Computed values

The reaction Ru(tmm)(CO)3 → Ru(tmm)(CO)2* + CO* (and then CO leaves to the gas; Ru(tmm)(CO)3 = tricarbonyl(trimethylenemethane)ruthenium) on Cu(100)-c(2×2)-Cl (fourfold hollow sites) (1.01 nm² cell, gas at 10 Pa) was studied in transition-state theory on rev-vdW-DF2//r2SCAN+rVV10 (remark: not checked against measurements), where its Arrhenius-form activation energy for release of the gaseous product from the surface at 250 °C equals 0.61 eV and its base-10 logarithm of the product desorption rate constant in s⁻¹ at 250 °C equals 9.9. Within transition-state theory on r2SCAN+rVV10, the reaction [C5H7O2]* + RuO4 → [C5H7O2]O2RuO2* at a full inhibitor layer of acetylacetone (enol) (bound by Hacac → C5H7O2* + ½ H2; 3.4 per nm²) on clean TiN(100) surface (1.78 nm² cell, gas at 10 Pa) (remark: not checked against measurements; each molecule is taken to wait as the bound ion; its electronic state is in doubt; the adsorbed precursor is ionized, so this holds only at about one per cell; the product can fall back, so it assumes a further step that takes 1 s; with estimated vibrations) is found to have a log10 of the site-normalised net rate (s⁻¹) at 150 °C, parallel reactions not considered of -1.1 and a log10 of the site-normalised net rate (s⁻¹) at 250 °C, parallel reactions not considered of 1.1. Within r2SCAN+rVV10, the reaction [C4H9S]* + TaCl5 → Cl* + [C4H9S]TaCl4 at a full inhibitor layer of butanethiol (bound by BuSH → C4H9S* + ½ H2; 6.1 per nm²), less one molecule per cell, on bare (110) face of tungsten (1.48 nm² cell) (remark: other bonds change too; the reference layer relaxed to a lower form) is found to have a length of the reacting Ta–S bond in the transition-state structure of 2.84 Å, a length of the reacting Ta–Cl bond in the transition-state structure of 2.44 Å, a length of the reacting Cl–W bond in the transition-state structure of 2.50 Å and a length of the reacting S–W bond in the transition-state structure of 3.77 Å. The reaction C2H5O* → C2H4 + OH* at a full inhibitor layer of ethanol (bound by EtOH → C2H5O* + ½ H2; 5.9 per nm²) on bare (110) face of molybdenum (1.54 nm² cell) was studied in transition-state theory on rev-vdW-DF2//r2SCAN+rVV10 (remark: r2SCAN+rVV10 missed its lab check on layers' densities and losses; the loss may only thin the layer; the reference surface relaxed to a lower form; with estimated vibrations), where its log10 of the site-normalised net rate (s⁻¹) at 150 °C, parallel reactions not considered equals -5.5, its log10 of the site-normalised net rate (s⁻¹) at 250 °C, parallel reactions not considered equals -1.8, its log10 of the site-normalised net rate (s⁻¹) at 350 °C, parallel reactions not considered equals 0.7 and its log10 of the site-normalised net rate (s⁻¹) at 450 °C, parallel reactions not considered equals 2.4. Within rev-vdW-DF2//r2SCAN+rVV10, the reaction Si-H* + Hf(MeCp)2Me(OMe) → Si-Me* + HfH(MeCp)2(OMe) (Hf(MeCp)2Me(OMe) = methoxo(methyl)bis(methylcyclopentadienyl)hafnium) on 4H-SiC(0001), with one H on each top Si atom (0.98 nm² cell) (remark: not checked against measurements; on the hexagonally stacked one of this polytype's two terraces) is found to have a reaction energy before product desorption, relative to the separated reactants of -0.95 eV, an energy of the separated products relative to the separated reactants of -0.27 eV and a reaction energy for desorption of the gaseous product of 0.67 eV. Within transition-state theory on optB88-vdW//r2SCAN+rVV10, the reaction Si-H* + RuCp2 → Si-Ru(C5H5)* + CpH (RuCp2 = bis(cyclopentadienyl)ruthenium) on Si(110), with one H on each top Si atom (1.25 nm² cell, gas at 10 Pa) (remark: r2SCAN+rVV10 missed its lab check on sticking probabilities) is found to have an Arrhenius activation energy of the reaction from the adsorbed state at 250 °C of 2.18 eV, a log10[k(250 °C)/s⁻¹] for the adsorbed precursor state reacting of -7.8, a log10(k_−1/s⁻¹) for the reverse step at 250 °C of 11.2 and a lg of the reactive collision probability at the surface at 250 °C of -19.6. The reaction O-H* + HfCl4 → O-HfCl3* + HCl at a full inhibitor layer of methanethiol (bound by MeSH + OH* → CH3S* + H2O; 3.3 per nm²) on amorphous HfO2 with 6.7 OH per nm² (1.19 nm² cell) was studied in HSE06-D3(BJ)//r2SCAN+rVV10 (remark: not checked against measurements; one patch of a glass that a learned potential made), where its apparent barrier (transition state vs. separated reactants) equals -1.31 eV, its activation barrier relative to the adsorbed state equals 0.47 eV, its inhibitor-induced shift in transition-state energy (inhibited minus uninhibited surface, each at its best site) equals 0.46 eV, its reaction energy before product desorption, relative to the separated reactants equals -1.81 eV and its energy of the separated products relative to the separated reactants equals -1.32 eV. Within transition-state theory on HSE06-D3(BJ)//r2SCAN+rVV10, bis(ethylcyclopentadienyl)ruthenium adsorbed on a full inhibitor layer of aniline (bound by aniline + OH* → C6H6N* + H2O; 4.9 per nm²) on OH-terminated wurtzite ZnO(0001) with a bridging hydroxyl density of 5.6 nm⁻² (1.44 nm² cell, gas at 10 Pa) (remark: not checked against measurements; the polar slab has an unscreened field; with estimated vibrations) is found to have a log10 of the equilibrium site occupancy (fraction of sites) by the intact molecule at 250 °C, neglecting reactions of -7.4.